Computed values

c-silicon, interstitial F paired with a substitutional Ge atom, q = +1 by DFT-r2SCAN (remark: such values missed their lab check; one k-point can split like atoms by about 0.3 eV; the frozen core may make Si's shifts 10 to 20% too large) → mean initial-state Si 2p binding energy shift of 2 atoms at 4.0 Å from the defect centre, relative to the pristine crystal 0.34 eV, initial-state Si 2p core-level binding energy shift relative to the pristine crystal, averaged over 2 atoms at 4.6 Å from the defect center (lower value of 2 inequivalent site types at that distance) 0.26 eV, initial-state Si 2p core-level shift (CLS, binding-energy scale) from pristine bulk for one atom in the shell 4.6 Å from the defect center, higher in value of the shell's 2 site classes 0.34 eV, mean initial-state Si 2p binding energy shift of 2 atoms at 4.9 Å from the defect centre, relative to the pristine crystal 0.22 eV, Si 2p binding energy shift from the defect-free crystal in the initial-state approximation, for one atom 5.3 Å from the defect centre (lower value of 2 site types at this distance) 0.16 eV, initial-state Si 2p core-level shift (CLS, binding-energy scale) from pristine bulk for one atom in the shell 5.3 Å from the defect center, higher in value of the shell's 2 site classes 0.34 eV